Calculated properties

Calculations on a Si dangling bond (backed by three Si, a centre of the Pb family) near the interface of SiO2/Si0.75Ge0.25(110) strained to Si (0.7 Å into the Si0.75Ge0.25 from interface 2, total charge 0, reaction: Si• + H2O → Si-OH + H) with RPBE (remark: one path at one site in one model; the bonds that change differ from those named; the released atom ends up bonded, not free; the products have a lower arrangement; not checked against measurements) yield a final-state energy, EFS, with the bare neutral dangling bond and H2O in the gas phase as the energy zero of 1.13 eV.

Calculations on an unsaturated bond on a Si atom bonded to three C atoms, close to the interface of SiO2 on 4H-SiC(1-100) (0.2 Å into the 4H-SiC from interface 1, total charge 0, reaction: Si• + H2O → Si-OH + H) with LC-ωPBE (remark: one path at one site in one model; the products have a lower arrangement; not checked against measurements) yield a final-state energy, EFS, with the bare neutral dangling bond and H2O in the gas phase as the energy zero of 0.28 eV.

Calculations on a Si dangling bond (backed by two Si and one Ge, a model of the Pb1 centre) near the interface of SiO2/Si0.5Ge0.5(001) strained to Si (1.0 Å into the Si0.5Ge0.5 from interface 1, total charge 0, reaction: Si• + H2O → Si-OH + H) with HISS (remark: one path at one site in one model; the bonds that change differ from those named; the released atom ends up bonded, not free; an end point may not be fully relaxed; the products have a lower arrangement; the end differs between HSE06 and r2SCAN; not checked against measurements) yield a final-state energy, EFS, with the bare neutral dangling bond and H2O in the gas phase as the energy zero of 0.36 eV.

With RPBE, we obtain for a N3≡Ga• dangling bond near the HfO2/GaN(0001) interface (0.7 Å into the GaN from interface 1, the Ga face, (0001), of GaN against HfO2, total charge 0, reaction: Ga• + H2O → Ga-OH + H) (remark: one path at one site in one model; the end was held apart, and is no minimum; the released atom ends up bonded, not free; not checked against measurements) a final-state energy, EFS, with the bare neutral dangling bond and H2O in the gas phase as the energy zero of 1.16 eV.